Formula	Space group	Theory	Volume per atom [Å³/atom]
discandium carbide	Pnnm	MS-B86bl	17.4
LaRhSn3	I4mm	PET-OMAD-S (machine-learned potential)	24.3